{"compound": "baddeleyite-type hafnia", "system": "Al substituting for Hf neighboring an interstitial Cu atom, charge +1, spin 1/2, about C1 symmetry, nucleus: Cu with 5 O at 1.90 to 2.30 Å, 1 Al at 2.49 Å and 1 Hf at 2.69 Å, part of the defect and with the most spin", "method": "PBEsol on HSE06 geometries", "remark": "not checked against measurements", "⁶³Cu NQCC (eQV_zz/h) [MHz]": 27.7}
{"compound": "3C-silicon carbide", "system": "Cu substituting for Si, 3C polytype, charge +1, spin 1, about C3v symmetry, nucleus: Cu with 4 C at 2.00 to 2.03 Å, part of the defect and with the most spin", "method": "r2SCAN on HSE06 geometries", "remark": "not checked against measurements", "⁶³Cu NQCC (eQV_zz/h) [MHz]": -43.1}